Simulation summary

r²SCAN+rVV10 shifted to the HSE06 gap gives SnGaON in Pca2_1, #29 a refractive index at 589 nm (along a) of 2.49, a refractive index at 589 nm (along b) of 2.48 and a refractive index at 589 nm (along c) of 2.49.
r²SCAN+rVV10 predicts that Pb5SrBr12 in C2/m, #12 has a volume of 35.3 Å³/atom.
DFT-r2SCAN gives Sn3Mg5Sr in Cmcm, #63 a formation energy of -0.34 eV/atom.
r²SCAN+rVV10 shifted to the HSE06 gap predicts that MnCa2Se3 in Cmcm, #63 has a refractive index at long wavelengths of 2.35, an electronic permittivity of 5.53, a refractive index at 589 nm of 2.50, a birefringence at long wavelengths of 0.038, a birefringence at 589 nm of 0.053 and an onset of direct absorption at 1 per μm of 3.21 eV.
r²SCAN+rVV10 gives InCu2Bi2O4Se2 in I4/mmm, #139 a quadrupole coupling size (Cu) of 10.0 MHz, a highest NQR line (Cu) of 5.02 MHz, a field gradient Vzz (In) of -0.52 ×10²¹ V/m², a field gradient's asymmetry (In) of 0.00, a quadrupole coupling size (In) of 9.73 MHz and a highest NQR line (In) of 1.62 MHz.
DFT-r2SCAN predicts that Rh5HfP in P4/mmm, #123 has a field gradient Vzz (Hf) of -6.90 ×10²¹ V/m², a field gradient's asymmetry (Hf) of 0.00, a quadrupole coupling size (Hf) of 562 MHz, a highest NQR line (Hf) of 121 MHz, a field gradient Vzz (P) of 1.91 ×10²¹ V/m² and a field gradient's asymmetry (P) of 0.00.
DFT-r2SCAN gives Sn2IrCoZr2Li2 in P-4m2, #115 a formation energy of -0.64 eV/atom.
DFT-r2SCAN gives Hf4AuN2S in P-6m2, #187 a nearest neighbours (Hf–N) of 2.24 Å, a nearest neighbours (Hf–S) of 2.62 Å and a nearest neighbours (Au–Hf) of 2.90 Å.
DFT-r2SCAN gives Al3Au4Y2 in Cmce, #64 a states at the Fermi level per eV per atom of its element (Y 4d) of 0.65, a states at the Fermi level per eV per atom of its element (Au 5d) of 0.079 and a states at the Fermi level per eV per atom of its element (Al 3p) of 0.30.
DFT-r2SCAN gives LaMnGa6 in P4/mmm (remark: metallic, and in good metals electrons carry most of the heat) a bulk over shear modulus of 3.50, a longitudinal sound speed of 3.92 km/s, a transverse sound speed of 1.78 km/s, a mean sound speed of 2.01 km/s, a Debye temperature of 224 K and a minimum lattice thermal conductivity of 0.59 W/(m K).
r²SCAN+rVV10 predicts that Ga2K3As2 in Immm, #71 has a daylight through a 10 nm film of 56 %, a width of hyperbolic range of 0.47 eV and a mean interband ε2 from 800 to 2500 nm of 1.3.
r²SCAN+rVV10 shifted to the HSE06 gap predicts that PaCs2I4Br2 in C2/m, #12 has a refractive index at long wavelengths of 1.83, an electronic permittivity of 3.37, a refractive index at 589 nm of 1.87, a birefringence at long wavelengths of 0.043, a birefringence at 589 nm of 0.051 and a Abbe number of 32.
DFT-r2SCAN predicts that Bi4Pd6Ca in P-6m2, #187 has a mean Bader basin volume (Ca) of 15.5 Å³, a mean Bader basin volume (Pd) of 20.2 Å³ and a mean Bader basin volume (Bi) of 24.5 Å³.
r²SCAN+rVV10 gives C5H9NS2 in P-1, #2 a distance to the next valence band of 0.12 eV.
DFT-r2SCAN gives ThY2 in R-3m, #166 a field gradient Vzz (Y) of 1.98 ×10²¹ V/m², a field gradient's asymmetry (Y) of 0.00, a field gradient Vzz (Th) of 11.0 ×10²¹ V/m², a field gradient's asymmetry (Th) of 0.00, a quadrupole coupling size (Th) of 827 MHz and a highest NQR line (Th) of 248 MHz.
DFT-r2SCAN predicts that ZnMnHf2 in P4/mmm, #123 has an absorption of a small sphere in water (400 to 700 nm) of 15 μm²/μm³ and an absorption of a small sphere in water (700 to 1350 nm) of 5.8 μm²/μm³.
DFT-r2SCAN gives Ti4CN3 in P2/c a field gradient Vzz (C) of -0.07 ×10²¹ V/m² and a field gradient's asymmetry (C) of 0.20.
DFT-HSE06 gives Re2Ac3O10 in C2/m, #12 a calculated least direct gap of 1.40 eV.
DFT-r2SCAN predicts that Ag7BaF12 in Im-3, #204 has an electrons per atom (filled shells, Ag 4d) of 9.7, a band centre from the Fermi level (filled shells, Ag 4d) of -2.05 eV, an electrons per atom (filled shells, Ba 5p) of 6.0, a band centre from the Fermi level (filled shells, Ba 5p) of -11.15 eV, an electrons per atom (filled shells, F 2p) of 5.7 and a band centre from the Fermi level (filled shells, F 2p) of -4.13 eV.
DFT-r2SCAN gives L12 ZrIr3 in Pm-3m a field gradient Vzz (Zr) of 0.00 ×10²¹ V/m².
DFT-r2SCAN predicts that SnSrTeO6 in P-31c, #163 has an electron density of states mass of 0.45 m_e, an effective density of conduction states at 300 K of 7.4e+18 per cm³, a distance to the next conduction band of 0.74 eV, a hole mass of 6.1 m_e, a hole density of states mass of 9.5 m_e and an effective density of valence states at 300 K of 7.3e+20 per cm³.
r²SCAN + SOC predicts that V2MgO6 in P2_1, #4 has a valence spin splitting of 0.00 meV, a conduction spin splitting of 0.00 meV and a conduction spin splitting coefficient α of 0.08 eV Å.
DFT-r2SCAN predicts that GaPd2Mg3Y3 in P-62m, #189 has a colour CIELAB (L*) of 82, a colour CIELAB (a*) of -3, a colour CIELAB (b*) of 6 and a colour CIELAB (C*) of 7.
DFT-r2SCAN predicts that CuIr5Zr6 in Immm, #71 has a wavelength (dip in reflectance) of 470 nm and a reflectance (dip in reflectance) of 36 %.